Simulation summary

Crystal & Symmetry & Functional & Result \\
\hline
La2SeSF2 & P4mm & r²SCAN & maximum longitudinal piezoelectric modulus e 0.50 C m⁻²; largest longitudinal piezoelectric charge coefficient 7.6 pC/N; largest shear component of the piezoelectric strain tensor 9.6 pC/N; magnitude of the hydrostatic piezoelectric coefficient d_h 1.4 pC/N; maximum g_33 over all directions 49.1 mV m/N; (k_t²)_max 1.3 % \\
Mg2ZnSeS2 & Cmc21, No. 36 & r²SCAN & maximum longitudinal piezoelectric modulus e 0.37 C m⁻²; largest longitudinal piezoelectric charge coefficient 6.1 pC/N; largest shear component of the piezoelectric strain tensor 9.1 pC/N; magnitude of the hydrostatic piezoelectric coefficient d_h 0.0 pC/N; maximum g_33 over all directions 86.4 mV m/N; (k_t²)_max 1.9 % \\
huntite-type SmFe3(BO3)4 & - & r2SCAN+U and HSE06 & maximum longitudinal piezoelectric modulus e 0.98 C m⁻²; largest longitudinal piezoelectric charge coefficient 10.8 pC/N; largest shear component of the piezoelectric strain tensor 25.2 pC/N; magnitude of the hydrostatic piezoelectric coefficient d_h 0.0 pC/N; maximum g_33 over all directions 73.9 mV m/N; (k_t²)_max 2.4 % \\
NaGe2N3 & Cmc21, No. 36 & r²SCAN & maximum longitudinal piezoelectric modulus e 0.57 C m⁻²; largest longitudinal piezoelectric charge coefficient 2.6 pC/N; largest shear component of the piezoelectric strain tensor 6.1 pC/N; magnitude of the hydrostatic piezoelectric coefficient d_h 0.3 pC/N; maximum g_33 over all directions 30.9 mV m/N; (k_t²)_max 1.3 % \\
SrGeN2 & I-42d, No. 122 & r²SCAN & maximum longitudinal piezoelectric modulus e 1.14 C m⁻²; largest longitudinal piezoelectric charge coefficient 12.2 pC/N; largest shear component of the piezoelectric strain tensor 51.3 pC/N; magnitude of the hydrostatic piezoelectric coefficient d_h 0.0 pC/N; maximum g_33 over all directions 78.4 mV m/N; (k_t²)_max 4.8 % \\
MgV2O6 & Amm2, No. 38 & r²SCAN & maximum longitudinal piezoelectric modulus e 0.32 C m⁻²; largest longitudinal piezoelectric charge coefficient 7.4 pC/N; largest shear component of the piezoelectric strain tensor 18.2 pC/N; magnitude of the hydrostatic piezoelectric coefficient d_h 2.9 pC/N; maximum g_33 over all directions 163 mV m/N; (k_t²)_max 3.3 % \\
HgCdS2 & Pna21, No. 33 & r2SCAN+rVV10 and r2SCAN & maximum longitudinal piezoelectric modulus e 0.61 C m⁻²; largest longitudinal piezoelectric charge coefficient 14.4 pC/N; largest shear component of the piezoelectric strain tensor 25.1 pC/N; magnitude of the hydrostatic piezoelectric coefficient d_h 1.0 pC/N; maximum g_33 over all directions 105 mV m/N; (k_t²)_max 3.2 % \\
Hf2Pd2AlSb & I-42d, No. 122 & r²SCAN & maximum longitudinal piezoelectric modulus e 0.34 C m⁻²; largest longitudinal piezoelectric charge coefficient 2.3 pC/N; largest shear component of the piezoelectric strain tensor 4.2 pC/N; magnitude of the hydrostatic piezoelectric coefficient d_h 0.0 pC/N; maximum g_33 over all directions 11.7 mV m/N; (k_t²)_max 0.3 % \\
Pb4Zr3TiO12 & P1 & r²SCAN & maximum longitudinal piezoelectric modulus e 9.84 C m⁻²; maximum g_33 over all directions 101 mV m/N; (k_t²)_max 57.7 %; peak electromechanical coupling k² of the shear thickness mode 76.5 % \\
Zn2VN3 & Cmc21, No. 36 & r²SCAN & maximum longitudinal piezoelectric modulus e 0.51 C m⁻²; largest longitudinal piezoelectric charge coefficient 3.7 pC/N; largest shear component of the piezoelectric strain tensor 5.5 pC/N; magnitude of the hydrostatic piezoelectric coefficient d_h 0.8 pC/N; maximum g_33 over all directions 23.8 mV m/N; (k_t²)_max 0.6 % \\
YWN3 & Pmc21, No. 26 & r²SCAN & maximum longitudinal piezoelectric modulus e 3.41 C m⁻²; largest longitudinal piezoelectric charge coefficient 20.7 pC/N; largest shear component of the piezoelectric strain tensor 18.3 pC/N; magnitude of the hydrostatic piezoelectric coefficient d_h 14.0 pC/N; maximum g_33 over all directions 100 mV m/N; (k_t²)_max 29.2 % \\
Mg2Cd3Se5 & I-4m2 & r2SCAN+rVV10 and r2SCAN & maximum longitudinal piezoelectric modulus e 0.27 C m⁻²; largest longitudinal piezoelectric charge coefficient 5.9 pC/N; largest shear component of the piezoelectric strain tensor 10.8 pC/N; magnitude of the hydrostatic piezoelectric coefficient d_h 0.0 pC/N; maximum g_33 over all directions 76.9 mV m/N; (k_t²)_max 1.1 % \\
ScTaCo2Sb2 & Pmn21, No. 31 & r²SCAN & maximum longitudinal piezoelectric modulus e 0.65 C m⁻²; largest longitudinal piezoelectric charge coefficient 3.9 pC/N; largest shear component of the piezoelectric strain tensor 6.9 pC/N; magnitude of the hydrostatic piezoelectric coefficient d_h 0.6 pC/N; maximum g_33 over all directions 17.1 mV m/N; (k_t²)_max 0.7 % \\
CaGeSe2 & Pm & r2SCAN+rVV10 and r2SCAN & maximum longitudinal piezoelectric modulus e 1.37 C m⁻²; largest longitudinal piezoelectric charge coefficient 19.4 pC/N; largest shear component of the piezoelectric strain tensor 52.1 pC/N; magnitude of the hydrostatic piezoelectric coefficient d_h 9.5 pC/N; maximum g_33 over all directions 82.6 mV m/N; (k_t²)_max 5.8 % \\
Sr3GeSe4 & Pmm2 & r2SCAN+rVV10 and r2SCAN & maximum longitudinal piezoelectric modulus e 0.81 C m⁻²; magnitude of the hydrostatic piezoelectric coefficient d_h 1.3 pC/N; maximum g_33 over all directions 41.7 mV m/N; (k_t²)_max 2.2 %; peak electromechanical coupling k² of the shear thickness mode 5.4 % \\
SrAl2SiO3N2 & P212121, No. 19 & r²SCAN & maximum longitudinal piezoelectric modulus e 0.18 C m⁻²; largest longitudinal piezoelectric charge coefficient 1.4 pC/N; largest shear component of the piezoelectric strain tensor 4.0 pC/N; magnitude of the hydrostatic piezoelectric coefficient d_h 0.0 pC/N; maximum g_33 over all directions 14.8 mV m/N; (k_t²)_max 0.1 % \\
Ba(OH)2·H2O & Pmc21, No. 26 & r2SCAN+rVV10 and r2SCAN & maximum longitudinal piezoelectric modulus e 0.25 C m⁻²; largest longitudinal piezoelectric charge coefficient 11.2 pC/N; largest shear component of the piezoelectric strain tensor 15.1 pC/N; magnitude of the hydrostatic piezoelectric coefficient d_h 3.8 pC/N; maximum g_33 over all directions 176 mV m/N; (k_t²)_max 2.3 % \\
SrCuIrO6 & C2, No. 5 & r2SCAN and HSE06 & maximum longitudinal piezoelectric modulus e 0.27 C m⁻²; largest longitudinal piezoelectric charge coefficient 3.8 pC/N; largest shear component of the piezoelectric strain tensor 16.5 pC/N; magnitude of the hydrostatic piezoelectric coefficient d_h 0.6 pC/N; maximum g_33 over all directions 36.5 mV m/N; (k_t²)_max 0.6 % \\
Sc2WO6 & P321, No. 150 & r²SCAN & maximum longitudinal piezoelectric modulus e 0.29 C m⁻²; largest longitudinal piezoelectric charge coefficient 1.7 pC/N; largest shear component of the piezoelectric strain tensor 11.3 pC/N; magnitude of the hydrostatic piezoelectric coefficient d_h 0.0 pC/N; maximum g_33 over all directions 5.8 mV m/N; (k_t²)_max 0.1 % \\
PtSeS & P3m1, No. 156 & r2SCAN+rVV10 and r2SCAN & maximum longitudinal piezoelectric modulus e 0.48 C m⁻²; largest longitudinal piezoelectric charge coefficient 24.4 pC/N; largest shear component of the piezoelectric strain tensor 20.2 pC/N; magnitude of the hydrostatic piezoelectric coefficient d_h 19.8 pC/N; maximum g_33 over all directions 184 mV m/N; (k_t²)_max 6.9 % \\
Ag2MgSiTe4 & I-42m, No. 121 & r2SCAN+rVV10 and r2SCAN & maximum longitudinal piezoelectric modulus e 0.12 C m⁻²; largest longitudinal piezoelectric charge coefficient 3.3 pC/N; largest shear component of the piezoelectric strain tensor 7.8 pC/N; magnitude of the hydrostatic piezoelectric coefficient d_h 0.0 pC/N; maximum g_33 over all directions 38.1 mV m/N; (k_t²)_max 0.2 % \\
Sm3CuSnS7 & P63, No. 173 & r²SCAN & maximum longitudinal piezoelectric modulus e 1.12 C m⁻²; largest longitudinal piezoelectric charge coefficient 41.2 pC/N; largest shear component of the piezoelectric strain tensor 44.0 pC/N; magnitude of the hydrostatic piezoelectric coefficient d_h 11.8 pC/N; maximum g_33 over all directions 227 mV m/N; (k_t²)_max 13.3 % \\
BaLaCrO4 & I4mm, No. 107 & r2SCAN+U and HSE06 & maximum longitudinal piezoelectric modulus e 0.79 C m⁻²; largest longitudinal piezoelectric charge coefficient 5.7 pC/N; largest shear component of the piezoelectric strain tensor 14.4 pC/N; magnitude of the hydrostatic piezoelectric coefficient d_h 0.9 pC/N; maximum g_33 over all directions 25.9 mV m/N; (k_t²)_max 1.2 % \\
SrLaON & R3m, No. 160 & r²SCAN & maximum longitudinal piezoelectric modulus e 2.38 C m⁻²; largest longitudinal piezoelectric charge coefficient 26.0 pC/N; largest shear component of the piezoelectric strain tensor 51.7 pC/N; magnitude of the hydrostatic piezoelectric coefficient d_h 4.1 pC/N; maximum g_33 over all directions 59.4 mV m/N; (k_t²)_max 8.8 % \\